At the r2SCAN+rVV10 level, an As2Te3(001) [C2/m]/Sb2Te2Se(0001) [R-3m] stack shows a work of separation of 0.299 J/m², a shortest distance across of 3.36 Å and an interface dipole of 0.178 eV.
At the DFT-r2SCAN level, amorphous Zr0.1Si0.9O2 on a 4H-SiC substrate (remark: a learned potential made the glass) shows an insulator density of 2.47 g/cm³ and an insulator's optical permittivity of 2.27.
According to r2SCAN+rVV10, a SrO(100) [Fm-3m]/ScN(100) [Fm-3m] stack has a work of separation of 0.573 J/m², a shortest distance across of 2.14 Å and an interface dipole of -1.31 eV.
At the r2SCAN+rVV10 with HSE06 band edges level, the CsCuO(100) [Cmcm]/BaTe(100) [Fm-3m] interface shows a valence offset (film less substrate) of 0.278 eV and a conduction offset (film less substrate) of 0.422 eV.
At the r2SCAN+rVV10 level, a HoTe(100) [Fm-3m]/Ga2O3(100) [C2/m] stack (remark: this method failed a lab check: work of separation) shows a work of separation of 0.380 J/m².
At the r2SCAN+rVV10 with HSE06 band edges level, the PbS(111) [Fm-3m]/Sr3GaN3(0001) [P63/m] interface shows a valence offset (film less substrate) of 0.302 eV and a conduction offset (film less substrate) of -0.675 eV.
At the DFT-r2SCAN level, tetragonal In2MgY [I-42m, #121] (partner: Mg(0001), face: (1 0 1)) shows a work of adhesion to Mg(0001) by r2SCAN of 1.05 J/m², a wetting ratio with Mg(0001) by r2SCAN of 0.86 and an energy of the interface with Mg(0001) by r2SCAN of 0.38 J/m².
At the r2SCAN+rVV10 level, a ZrO2(001) [P42/nmc]/Ca2Nb2O7(110) [Fd-3m] stack, coincidence cell 2 shows a work of separation of 1.15 J/m², a shortest distance across of 1.99 Å and an interface dipole of 1.23 eV.
According to r2SCAN+rVV10, monoclinic PdSe2O5 [C2/c, #15] has a work of adhesion to Ag(001) by r2SCAN+rVV10 of 0.48 J/m², an energy of the interface with Ag(001) by r2SCAN+rVV10 of 1.02 J/m² and a wetting ratio with Ag(001) by r2SCAN+rVV10 of 0.19.
At the r2SCAN+rVV10 level, a Bi(0001) [R-3m]/Ru(0001) [P63/mmc] stack shows a work of separation of 1.70 J/m², a shortest distance across of 2.82 Å and a contact potential of -0.807 eV.
At the r2SCAN+rVV10 with HSE06 band edges level, P4/nmm BaZrN2(001) on Fm-3m MgO(100) shows a valence offset (film less substrate) of 1.75 eV and a conduction offset (film less substrate) of -2.96 eV.
At the r2SCAN+rVV10 level, Fm-3m RbCl(100) on P42/mnm SnO2(100), fit 2 shows a work of separation of 0.463 J/m², a shortest distance across of 2.61 Å and an interface dipole of -2.66 eV.
According to HSE06 with spin–orbit coupling, the Si0.125Ge0.8125Sn0.0625/Ge0.96875Si0.03125 interface, strained to Ge (001) has an electron barrier from the first layer into the second of -0.0213 eV, a hole barrier from the first layer into the second of 0.0153 eV, a calculated first layer's gap of 0.739 eV and a calculated second layer's gap of 0.733 eV.
At the r2SCAN+rVV10 level, a NdTe(100) [Fm-3m]/BaO(100) [Fm-3m] stack (remark: this method failed a lab check: work of separation) shows a work of separation of 0.500 J/m².
According to r2SCAN+rVV10, a Cr(100) [Im-3m]/CoGa3(001) [P42/mnm] stack has a work of separation of 3.21 J/m², a shortest distance across of 2.45 Å and a contact potential of -0.308 eV.
According to r2SCAN+rVV10 with HSE06 band edges, the InGaAs2(100) [P-4m2] [zincblende (110)]/InGaO3(11-20) [P63/mmc] interface has a valence offset (film less substrate) of 3.07 eV and a conduction offset (film less substrate) of 0.333 eV.
According to r2SCAN+rVV10 with HSE06 band edges, C2/m CuAl(001) on I-42d AgGaS2(101) (remark: this method failed a lab check: a barrier's change between two metals on one substrate) has an electron barrier of 0.803 eV and a hole barrier of 1.47 eV.
At the r2SCAN+rVV10 with HSE06 band edges level, Pca21 ZrO2(100) on I41/a AgTcO4(001) shows a valence offset (film less substrate) of -0.327 eV and a conduction offset (film less substrate) of 2.66 eV.
According to r2SCAN with HSE06 band edges, the AlP(001)–Nb interface (remark: this method failed a lab check: a barrier's change between two contacts on one III–V crystal; this method failed a lab check: a barrier's change between two nitrides or other such compounds on Si or Ge) has an electron barrier of 0.430 eV and a hole barrier of 1.83 eV.
According to r2SCAN+rVV10, a Pb(100) [Fm-3m]/Si(100) [Fd-3m] stack (remark: this method failed a lab check: work of separation) has a work of separation of 1.26 J/m².
According to r2SCAN+rVV10, the (100) surface of Zn2PN3 [Cmc21] has a semilocal ionisation energy of 5.42 eV and a semilocal electron affinity of 2.28 eV.
At the DFT-r2SCAN level, cubic WSi [P213, #198] shows an energy of formation of -0.2 eV per atom.
At the r2SCAN+rVV10 level, a NiAl(111) [Pm-3m]/Sr3P2O8(0001) [R-3m] stack shows a shortest distance across of 2.07 Å and an interface dipole of 2.33 eV.
According to r2SCAN+rVV10 with HSE06 band edges, the CaF2(111) [Fm-3m]/AgScO2(0001) [R-3m] interface has a valence offset (film less substrate) of -5.86 eV and a conduction offset (film less substrate) of 0.114 eV.
At the r2SCAN+rVV10 with HSE06 band edges level, a film of Ti3Al(10-10) [P63/mmc] on Ba2SnO4(001) [I4/mmm], coincidence cell 2 (remark: this method failed a lab check: a barrier's change between two metals on one substrate) shows an electron barrier of 0.0368 eV and a hole barrier of 4.38 eV.
At the r2SCAN+rVV10 level, a K2SiF6(110) [Fm-3m]/TiPtSn(110) [F-43m] stack shows a work of separation of 0.432 J/m², a shortest distance across of 2.07 Å and an interface dipole of -1.26 eV.
According to r2SCAN+rVV10, a NbSe2(0001) [P63/mmc]/RuSb2(110) [Pnnm] stack (remark: this method failed a lab check: work of separation) has a work of separation of 0.605 J/m².
At the r2SCAN+rVV10 with HSE06 band edges level, the Ir(111)–antifluorite-structured Na2O(110) interface shows an electron barrier of 1.18 eV.
According to r2SCAN+rVV10, a Re(0001) [P63/mmc]/InSe(0001) [P63/mmc] stack has a shortest distance across of 2.59 Å and an interface dipole of 0.733 eV.
At the r2SCAN+rVV10 level, a SnF4(001) [I4/mmm]/PbS(110) [Fm-3m] stack, coincidence cell 2 shows a work of separation of 0.432 J/m², a shortest distance across of 2.74 Å and an interface dipole of 2.40 eV.
According to r2SCAN+rVV10 with HSE06 band edges, the Sb2Te3(0001) [R-3m]/HfS3(001) [P21/m] interface, coincidence cell 2 has a valence offset (film less substrate) of 1.72 eV and a conduction offset (film less substrate) of -0.00838 eV.
According to r2SCAN+rVV10, a LaGa2(0001) [P6/mmm]/CaP(10-10) [P-62m] stack has a shortest distance across of 2.44 Å and an interface dipole of 1.56 eV.